Computed values

Calculations on monoclinic Ni1 O3 Sc1 (P21/c) (double counting: following, bands: r2scan, kelvin: 600, wavelength: 633) with r²SCAN+DMFT at 600 K with no U on the anions yield a DMFT reflectance at 633 nm of 22 %, an absorption coefficient at a wavelength of 633 nm from dynamical mean-field theory of 15.0 per μm, a photon energy at α = 5 × 10⁴ cm⁻¹ for an insulator in DMFT of 0.7 eV and a DMFT-calculated solar absorptivity of the insulator at a film thickness of 200 nm of 92 %.
Calculations on tetragonal O6 Ti2 V1 (P42/mnm) (double counting: following, bands: r2scan, kelvin: 600, wavelength: 633) with r²SCAN+DMFT at 600 K with no U on the anions yield a DMFT reflectance at 633 nm of 24 %, an absorption coefficient at a wavelength of 633 nm from dynamical mean-field theory of 2.0 per μm, a photon energy at α = 5 × 10⁴ cm⁻¹ for an insulator in DMFT of 2.4 eV and a DMFT-calculated solar absorptivity of the insulator at a film thickness of 200 nm of 47 %.
Calculations on rhombohedral nickel sesquioxide (R-3) (double counting: following, bands: r2scan, kelvin: 600, wavelength: 633) with r²SCAN+DMFT at 600 K with no U on the anions yield a DMFT reflectance at 633 nm of 39 %, an absorption coefficient at a wavelength of 633 nm from dynamical mean-field theory of 36.8 per μm, a photon energy at α = 5 × 10⁴ cm⁻¹ for an insulator in DMFT of 0.6 eV and an α_sol (200 nm film, DMFT) of 97 %.
Calculations on monoclinic vanadium monoxide (C2/m) (double counting: following, bands: r2scan, kelvin: 600, wavelength: 633) with r²SCAN+DMFT at 600 K with no U on the anions yield a DMFT reflectance at 633 nm of 23 %, an absorption coefficient at a wavelength of 633 nm from dynamical mean-field theory of 8.7 per μm, a photon energy at α = 5 × 10⁴ cm⁻¹ for an insulator in DMFT of 1.5 eV and an α_sol (200 nm film, DMFT) of 63 %.
With r²SCAN+DMFT at 600 K with no U on the anions, we obtain for tetragonal O4 Ta1 V1 (I41md) (double counting: following, bands: r2scan, kelvin: 600, wavelength: 633) a DMFT reflectance at 633 nm of 19 %, an absorption coefficient at a wavelength of 633 nm from dynamical mean-field theory of 4.9 per μm, a photon energy at α = 5 × 10⁴ cm⁻¹ for an insulator in DMFT of 1.2 eV and an α_sol (200 nm film, DMFT) of 47 %.